Simulation summary

| Crystal | Space group | System | Theory | Calculated widest gap near the Fermi level [eV] | Calculated gap between filled and empty levels [eV] |
|---|---|---|---|---|---|
| AlGaNP | No. 160 | Al(P)⁰ defect, 28-atom cell | PBE+D3(BJ) | 0.465 | 0.465 |